{"formula": "calcium thorium bromide CaThBr₆", "sg": "Pmma, #51", "case": "cerium substitutional on thorium, with 25% cerium", "xc": "r²SCAN+D3(BJ)", "lattice constant a [Å]": 9.082, "lattice constant b [Å]": 4.214, "lattice constant c [Å]": 12.16, "mean distance from the doped site to its 8 nearest neighbours [Å]": 2.947, "change in volume per atom [%]": -0.506}
{"formula": "magnesium rhodium boride MgRh₃B", "sg": "Amm2, #38", "xc": "r2SCAN", "lattice constant a [Å]": 2.889, "lattice constant b [Å]": 5.601, "lattice constant c [Å]": 8.164}